Computed values

monoclinic HfO₂, Nb_Hf–Sn_Hf complex, most favourable atomic arrangement for each defect charge
functional: DFT (r2SCAN)
remark: not checked against measurements
minimum principal component of the elastic dipole tensor, charge state +1, Fermi level at the valence band maximum (positive for expansion): -7.6 eV
middle eigenvalue of the elastic dipole tensor, charge state +1, E_F at the valence band maximum (positive for lattice expansion): -4.2 eV
maximum eigenvalue of the elastic dipole tensor P_ij for q = +1 and E_F = E_VBM (positive = expansive): 1.0 eV

GaAs, point defect Brᵢ, at the lowest point of the migration energy curve
functional: hybrid DFT (HSE06)
remark: the same calculation in r2SCAN missed its lab check
minimum principal component of the elastic dipole tensor, charge state +1, Fermi level at the valence band maximum (positive for expansion): 7.5 eV
middle eigenvalue of the elastic dipole tensor, charge state +1, E_F at the valence band maximum (positive for lattice expansion): 8.2 eV
maximum eigenvalue of the elastic dipole tensor P_ij for q = +1 and E_F = E_VBM (positive = expansive): 25.9 eV

theta-Al₂O₃, Hf_Al–Mg_Al complex, most favourable atomic arrangement for each defect charge
functional: DD-r2SCAN
remark: the supercell may bias an open shell's anisotropy; not checked against measurements
minimum principal component of the elastic dipole tensor, charge state -1, Fermi level at the valence band maximum (positive for expansion): 16.7 eV
middle eigenvalue of the elastic dipole tensor, charge state -1, E_F at the valence band maximum (positive for lattice expansion): 22.3 eV
maximum eigenvalue of the elastic dipole tensor P_ij for q = -1 and E_F = E_VBM (positive = expansive): 29.3 eV

Si, Au_Si–Siᵢ complex, most favourable atomic arrangement for each defect charge
functional: hybrid DFT (HSE06)
minimum principal component of the elastic dipole tensor, charge state -1, Fermi level at the valence band maximum (positive for expansion): 5.4 eV
middle eigenvalue of the elastic dipole tensor, charge state -1, E_F at the valence band maximum (positive for lattice expansion): 5.4 eV
maximum eigenvalue of the elastic dipole tensor P_ij for q = -1 and E_F = E_VBM (positive = expansive): 16.2 eV